Calculated properties

crystal  symmetry  system  functional  remark  M<sub>tot</sub>(with vacancy) − M<sub>tot</sub>(pristine) [μB]
Ba4Dy2Cu6NiO15  Cmmm  neutral O vacancy  r²SCAN  4f moments left out  0.11
siliceous ferrierite (SiO2)  Immm  neutral O vacancy  r²SCAN  -  0.00
ordered Hg<sub>0.2</sub>Cd<sub>0.8</sub>Te  R3m  neutral Hg monovacancy  r2SCAN+rVV10  -  0.00
Cu<sub>2</sub>BeGeTe<sub>4</sub>  I-4  neutral Te monovacancy  HSE06  -  0.00